Compound & System & Functional & Remark & Base-10 logarithm of the desorption rate constant in s⁻¹ at 200 °C & Base-10 logarithm of the desorption rate constant in s⁻¹ at 300 °C & Base-10 logarithm of the desorption rate constant in s⁻¹ at 400 °C \\
\hline
AlH3(N(CH3)3) adsorbate on the Al/Ir-terminated (110) surface of IrAl & - & detailed balance with unit sticking on optB88-vdW//rev-vdW-DF2 & the same calculation in rev-vdW-DF2 missed its lab check on binding energies & -19.3 & -13.0 & -8.6 \\
Si/Ti-terminated Ti5Si3(0001) with adsorbed SiH3CH3 & - & detailed balance with unit sticking on RPBE//rev-vdW-DF2 & the same calculation in rev-vdW-DF2 missed its lab check on binding energies; its magnetic state may differ from rev-vdW-DF2's; the program warned about an electronic state & -0.2 & 2.8 & 4.9 \\
adsorbed CO on Ir(211) & - & detailed balance with unit sticking on RPBE//rev-vdW-DF2 & the same calculation in rev-vdW-DF2 missed its lab check on binding energies & -6.4 & -2.6 & 0.1 \\
BH3 adsorbed on Mo(321) & - & detailed balance with unit sticking on r2SCAN+rVV10//rev-vdW-DF2 & the same calculation in rev-vdW-DF2 missed its lab check on binding energies & -16.8 & -11.0 & -6.9 \\
NHNH on β-Mo2N(001) with both Mo and N atoms in the terminating layer & - & detailed balance with unit sticking on r2SCAN+rVV10//rev-vdW-DF2 & the same calculation in rev-vdW-DF2 missed its lab check on binding energies & -22.2 & -15.2 & -10.4 \\
RuCl4 adsorbed on Ru(0001) & - & detailed balance with unit sticking on optB88-vdW//rev-vdW-DF2 & the same calculation in rev-vdW-DF2 missed its lab check on binding energies & -45.3 & -34.3 & -26.5 \\
SiCl3N(CH3)2(ads) on hex. MoSi2(10-11) (Si-term.) & - & detailed balance with unit sticking on optB88-vdW//rev-vdW-DF2 & the same calculation in rev-vdW-DF2 missed its lab check on binding energies & 9.5 & 10.8 & 11.7 \\
adsorbed C2H2 on Rh(111) & - & detailed balance with unit sticking on r2SCAN+rVV10//rev-vdW-DF2 & the same calculation in rev-vdW-DF2 missed its lab check on binding energies; the slab's lower magnetic state isn't used & -16.2 & -10.4 & -6.4 \\
AlFI2/γ-TiAl(110) (Al-terminated) & - & detailed balance with unit sticking on optB88-vdW//rev-vdW-DF2 & the same calculation in rev-vdW-DF2 missed its lab check on binding energies; some starts fell apart, so it may be short-lived & -6.7 & -2.5 & 0.4 \\
Al(CH3CH(CH2)CH3)F2 adsorbate on Al3Ti(110) with Al termination & - & detailed balance with unit sticking on rev-vdW-DF2 & this method missed its lab check on binding energies & -2.6 & 1.0 & 3.5 \\
surface-bound HCHO on silicon-terminated C54-TiSi2(111) & - & detailed balance with unit sticking on rev-vdW-DF2 & this method missed its lab check on binding energies & 1.9 & 4.6 & 6.4 \\
cyclo[CH2CH2CH2CHCH](ads) on RuAl(100), Al-terminated & - & detailed balance with unit sticking on r2SCAN+rVV10//rev-vdW-DF2 & the same calculation in rev-vdW-DF2 missed its lab check on binding energies & 8.5 & 10.2 & 11.3 \\
adsorbed CH3NCH2 on Co(0001) & - & detailed balance with unit sticking on optB88-vdW//rev-vdW-DF2 & the same calculation in rev-vdW-DF2 missed its lab check on binding energies & 3.3 & 5.8 & 7.5 \\
SiH3F* on Si-terminated TaSi2(10-12) & - & detailed balance with unit sticking on r2SCAN+rVV10//rev-vdW-DF2 & the same calculation in rev-vdW-DF2 missed its lab check on binding energies; some starts fell apart, so it may be short-lived & 5.4 & 7.3 & 8.7 \\
Si-terminated TiSi(210) slab (bulk axes b < c < a) with adsorbed cyclic CH2CH2CH2CH2CH2 & - & detailed balance with unit sticking on optB88-vdW//rev-vdW-DF2 & the same calculation in rev-vdW-DF2 missed its lab check on binding energies & 9.6 & 10.7 & 11.4 \\
Al[iPrNC(CH3)NiPr](C2H5)2 on the (110) face of CoAl exposing both Al and Co atoms & iPr-amd: N,N'-diisopropylacetamidinate & detailed balance with unit sticking on rev-vdW-DF2 & this method missed its lab check on binding energies; some starts fell apart, so it may be short-lived & 6.3 & 8.9 & 10.7 \\
adsorbed cyclo[CH(SiI3)CHCHCHCH] species on (011)-oriented, silicon-terminated RhSi (isostructural with MnP, axes chosen so that b < a < c) & - & detailed balance with unit sticking on optB88-vdW//rev-vdW-DF2 & the same calculation in rev-vdW-DF2 missed its lab check on binding energies & -0.4 & 3.1 & 5.6 \\
adsorbed SiH(CH3)3 on Ni(111) & - & detailed balance with unit sticking on r2SCAN+rVV10//rev-vdW-DF2 & the same calculation in rev-vdW-DF2 missed its lab check on binding energies & 10.3 & 11.0 & 11.6 \\
SiO* on Si-terminated CoSi2(111) & - & detailed balance with unit sticking on RPBE//rev-vdW-DF2 & the same calculation in rev-vdW-DF2 missed its lab check on binding energies & -3.2 & 0.3 & 2.7 \\